Calculated properties

Formula, Symmetry, Theory, Result
tetragonal La₂Sc₄Ge₃O₂, "I4/mmm, #139", r2SCAN, 5d orbital population per La atom (occupied states) 2.0; centre of gravity of the occupied La 5d states with respect to the Fermi energy -2.04 eV; 4f orbital population per La atom (occupied states) 0.2; centre of gravity of the occupied La 4f states with respect to the Fermi energy -1.63 eV; 3d orbital population per Sc atom (occupied states) 1.6; centre of gravity of the occupied Sc 3d states with respect to the Fermi energy -2.89 eV
MgGa5Al, P4/mmm, r2SCAN, 4s orbital population per Ga atom (occupied states) 1.2; centre of gravity of the occupied Ga 4s states with respect to the Fermi energy -5.81 eV; 4p orbital population per Ga atom (occupied states) 2.1; centre of gravity of the occupied Ga 4p states with respect to the Fermi energy -3.82 eV; 3p orbital population per Al atom (occupied states) 1.9; centre of gravity of the occupied Al 3p states with respect to the Fermi energy -4.54 eV
monoclinic Ba₆Ge₂ON, "P2₁/c, #14", r2SCAN+rVV10, 5p orbital population per Ba atom (occupied states) 5.9; centre of gravity of the occupied Ba 5p states with respect to the Fermi energy -13.14 eV; 4s orbital population per Ge atom (occupied states) 1.7; centre of gravity of the occupied Ge 4s states with respect to the Fermi energy -6.81 eV; 4p orbital population per Ge atom (occupied states) 4.0; centre of gravity of the occupied Ge 4p states with respect to the Fermi energy -0.52 eV
triclinic C₁₄H₁₀F₄N₂O₄, "P-1, #2", r2SCAN+rVV10, 2p orbital population per C atom (occupied states) 2.4; occupied C 2p band center relative to the valence band maximum -5.18 eV; 1s orbital population per H atom (occupied states) 0.6; occupied H 1s band center relative to the valence band maximum -5.23 eV; 2p orbital population per O atom (occupied states) 4.6; occupied O 2p band center relative to the valence band maximum -3.72 eV